DFT results

Compound & Case & Theory & Remark & Result \\
\hline
CaZrO₃/BaTiO₃ interface, strained to SrTiO₃ (001) & - & a dielectric-dependent hybrid with spin–orbit coupling & - & VBM of CaZrO₃ relative to BaTiO₃ -0.828 eV; computed bandgap of CaZrO₃ 6.229 eV; computed bandgap of BaTiO₃ 3.203 eV \\
crystalline RuTa on amorphous HfSiO₄, with 7 O/nm² at the interface & - & r2SCAN meta-GGA & a learned potential made the glass & metal work function after separation from the dielectric 4.849 eV; W_sep (unrelaxed) 1.696 J/m² \\
Ru₂P/AlN(0001) & - & r2SCAN meta-GGA & - & interface energy 2.09 J/m² \\
Bi in place of Si at the interface of MoSi2(001) on Si(110) & 0.8×10¹⁴ per cm² & r2SCAN meta-GGA & the contact is strongly strained; the reference site may not be converged; an idealized interface; this method failed its lab check & impurity energy at the interface relative to the Si interior -1.01 eV; impurity segregation energy (interface minus bulk MoSi₂) -2.86 eV \\